- Rb4Cr2O5 [Cm]: PBE+U V/N 24 Å³ per atom
- Al2AsSb [#160]: PET-MAD-S 1.6 (machine-learned potential) lowest q = 0 optical phonon frequency ν_opt (minus sign if imaginary) 61.18 cm^-1